Calculated properties

Calculations on Ge₂SnN₄ (Pm) with PBE yield a mean electron effective mass of 0.19 electron masses. Calculations on Cu₂InAlO₄ (P2/m) (-0.8% (001) biaxial strain) with PBE yield a mean electron effective mass of 0.54 electron masses.